DFT results

Task: estimate the r2SCAN+rVV10 on r2SCAN geometries result for interstitial La in amorphous ZrSiO4 (q = +3, cell-to-cell mean) (remark: not checked against measurements; a learned potential made the glass).
Answer: overall barrier to travel 10 Å from the most stable position 3.22 eV

Task: estimate the harmonic transition-state theory on r2SCAN+rVV10//rev-vdW-DF2 result for the reaction HCOOH* → HCOO* + H* on Ir(111) precovered with 3.1 acac per nm² (1.61 nm² cell, acac: acetylacetonate) (remark: the same calculation in rev-vdW-DF2 missed its lab check on clean surfaces' barriers; the layer rearranges into a lower form than its reference; the layer has a lower arrangement that the search missed; counts from the reactant's rearranged layer; the top may be too high, as its layer is in a higher form than the reactant's; the search may have missed a lower arrangement of the layer).
Answer: log10 k_f(200 °C) in s⁻¹ 6.9, log10 k_f(300 °C) in s⁻¹ 7.7 and log10 k_f(400 °C) in s⁻¹ 8.3

Q: What does GGA-PBEsol give for the band of the O-H stretch of weakly hydrogen-bonded OH bonded to Ga (one mode per cell) at the reacting site after the step O-HfCl3* + H2O → O-HfCl2(OH)* + HCl (earlier: HfCl4 binds at O-H and loses Cl as HCl) on a-InGaZnO4 with 6.9 surface OH sites per nm² (cell covering 1.2 square nanometres) (remark: one small patch, and a learned potential made the glass; other bonds also changed, which the equation doesn't show; the product may have lower forms)?
A: The average interatomic distance in the bonds that stretch is 0.982 Å.

Task: estimate the rev-vdW-DF2 result for the O-transfer step from adsorbed CHCCHO to the Rh(100) surface, CHCCHO* → CHCCH* + O* (remark: this method missed its lab check).
Answer: intrinsic activation energy of the surface step, from the adsorbed reactant 1.14 eV and apparent activation energy relative to the gas-phase reactant -2.92 eV